First-principles data

Task: estimate the DFT-PBEsol result for ZrWSi4 (F222).
Answer: density 7.307 g/cm3, mean distance to the closest neighbouring atom 2.549 Å, a 4.808 Å, lattice parameter b 8.460 Å, lattice parameter c 8.658 Å and avg. NN distance at the Zr site (14 neighbors) 2.876 Å

Task: estimate the PBE+U result for K3PtFeO4 (potassium platinum iron oxide) (Cmcm, No. 63).
Answer: formation energy from the elements -1.44 eV/atom

Task: estimate the DFT-PBEsol result for K2BaSnO4 (potassium barium tin oxide) (C2/m, No. 12) (biaxial ε∥ = +2.4%, (100) plane).
Answer: strain energy 8.604 meV per atom and avg. in-plane stress (+ = tension) 3.377 GPa

Task: estimate the HSE06@PBE result for ordered Ge1.5Si1.5N4 (Pm, No. 6) (biaxially strained by +1.6% in the (001) plane, cell otherwise fixed).
Answer: calculated minimum vertical band gap 4.631 eV